First-principles data

* Pt3Si in #12: PBEsol + spin-orbit coupling plasma frequency 1.7 eV, RMS Fermi speed 0.37 ×10⁶ m/s, Allen–Dynes logarithmically averaged phonon energy 12 meV, λ-weighted rms phonon frequency √⟨ω²⟩ 16 meV, λ⟨ω²⟩ 23 meV², λ-weighted median phonon energy 12 meV
* AlGaMgO4 in #91, 600 K: r2SCAN frequency below which phonons contribute 50% of κL 102 1/cm, frequency below which phonons contribute 90% of κL 271 1/cm
* BaGeV2O8 in #147: r2SCAN root-mean-square displacement of barium along the c axis at 298 K 0.085 Å, √⟨u_⊥c²⟩ of Ba at 298 K 0.123 Å, root-mean-square displacement of germanium along the c axis at 298 K 0.082 Å, √⟨u_⊥c²⟩ of Ge at 298 K 0.072 Å, root-mean-square displacement of vanadium along the c axis at 298 K 0.080 Å, √⟨u_⊥c²⟩ of V at 298 K 0.075 Å
* digallium pentatelluride (Ga2Te5) in #9: r2SCAN+rVV10 (remark: without LO-TO splitting) highest-frequency Γ mode without LO–TO splitting 250 1/cm
* barium monoferrite (BaFe2O4) in #36: r2SCAN+U √⟨u_a²⟩ of Ba at 298 K 0.089 Å, rms displacement u_rms of Ba along [010] at T = 298 K 0.094 Å, root-mean-square displacement of barium along the c axis at 298 K 0.103 Å, √⟨u_a²⟩ of Fe at 298 K 0.087 Å, rms displacement u_rms of Fe along [010] at T = 298 K 0.079 Å, root-mean-square displacement of iron along the c axis at 298 K 0.083 Å
* Mn2LuGe2 in #139: PBEsol room-temperature resistivity 90.0 micro-ohm cm
* ordered Cd0.8Zn0.2S in #160, CB electrons: r2SCAN + spin-orbit coupling thermopower at 600 K for a doping level of 1e+18 cm⁻³ -356 μV/K, thermopower at 600 K for a doping level of 1e+19 cm⁻³ -172 μV/K, thermopower at 600 K for a doping level of 1e+20 cm⁻³ -56 μV/K
* GdCs3Sb2O6 in #164, 600 K: r2SCAN phonon thermal conductivity along the a axis 1.4 W m⁻¹ K⁻¹, κL,b 1.4 W m⁻¹ K⁻¹, κL along c 0.57 W m⁻¹ K⁻¹
* silver orthotellurate (Ag6TeO6) in #148: r2SCAN average frequency weighted by the Ag partial VDOS 97 1/cm, average frequency weighted by the Te partial VDOS 232 1/cm, average frequency weighted by the O partial VDOS 408 1/cm
* indium triphosphide (InP3) in #166, holes: r2SCAN + spin-orbit coupling (remark: The undoped crystal's own electrons and holes change the coefficient by 10 μV/K or more up to 10²¹ per cm³ at 300 K, up to 10²¹ at 600 K and up to 10²¹ at 900 K, and the second set's often at heavier doping and lower temperature too. Those values hang on the overlap, and on giving electrons and holes the same relaxation time. r2SCAN can close a real gap. HSE06 gives these bands no gap) thermopower at 300 K for a doping level of 1e+18 cm⁻³ 13 μV/K, thermopower at 300 K for a doping level of 1e+19 cm⁻³ 13 μV/K, thermopower at 300 K for a doping level of 1e+20 cm⁻³ 17 μV/K, thermopower at 300 K for a doping level of 1e+21 cm⁻³ 26 μV/K
* Tl2TiO3 in Pnma: r2SCAN electronic part of the relative permittivity (εel) 5.13, ionic dielectric constant 8.97, index of refraction 2.26, linear birefringence 0.086, sub-bandgap reflectance 0.150, αel 16.0 Å³ per formula unit
* TaNiO4 in #109: r2SCAN+U ω_max 849 1/cm, ⟨ωph⟩ 369 1/cm, Debye temperature from the mean phonon frequency 709 K, maximum phonon gap 74 1/cm, ZPE 68.7 meV per atom, constant-volume specific heat (Cv, 298 K) 0.372 J/g·K
* CrLa2SbO7 in #74: r2SCAN+U phonon contribution to the Helmholtz free energy (T = 50 K) 63 meV per atom, phonon contribution to the Helmholtz free energy (T = 100 K) 61 meV per atom, phonon contribution to the Helmholtz free energy (T = 200 K) 52 meV per atom, phonon contribution to the Helmholtz free energy (T = 298 K) 35 meV per atom, phonon contribution to the Helmholtz free energy (T = 600 K) -53 meV per atom, phonon contribution to the Helmholtz free energy (T = 1000 K) -226 meV per atom
* V3Ta2Si in #194: r2SCAN ω_max 439 1/cm, ⟨ωph⟩ 208 1/cm, Debye temperature from the mean phonon frequency 399 K, maximum phonon gap 55 1/cm, ZPE 38.7 meV per atom, constant-volume specific heat (Cv, 298 K) 0.251 J/g·K
* Hf2ZrGeO8 in I-42m, electrons: r2SCAN + spin-orbit coupling thermopower at 300 K for a doping level of 1e+18 cm⁻³ -743 μV/K, thermopower at 300 K for a doping level of 1e+19 cm⁻³ -545 μV/K, thermopower at 300 K for a doping level of 1e+20 cm⁻³ -350 μV/K, thermopower at 300 K for a doping level of 1e+21 cm⁻³ -169 μV/K
* bismuth oxyselenide (Bi2O2Se) in #15: HSE06 + spin-orbit coupling Seebeck coefficient S of the undoped material in its most conductive direction at 900 K -496 μV/K, Seebeck coeff. (intrinsic, 2nd most conductive direction, 900 K) -573 μV/K, thermoelectric power of the undoped crystal along its least conducting principal axis at 900 K -501 μV/K